Crystal & System & Theory & Remark & Mean Br-Si ICOHP (added Br bonded to 1 Si) [eV] & Mean Br-Si bond order ICOBI (added Br bonded to 1 Si) \\
\hline
β-Si$_3$N$_4$(10$\bar{1}$0) with 4.5 NH$_2$ and 4.5 NH per nm², after Br-for-NH$_2$ exchange at 0.8 per nm² & surface area of 1.32 nm² per cell & r2SCAN+rVV10 & from a provisional projection & -5.64 & 0.75 \\